First-principles data

Pb2BiNbO6 (space group Pmm2)
functional: HSEsol
computed band gap: 2.17 eV

tungsten phosphide (WP) (space group Fm-3m, #225)
functional: PET-OMat-S (machine-learned potential)
energy relative to the WC type structure: 768.8 meV/atom